DFT results

r²SCAN+rVV10 run on Mn(OH)Cl in P63mc finished: D_calc = 3.37 g/cm^3, cohesive energy of the solid = 4.05 eV per atom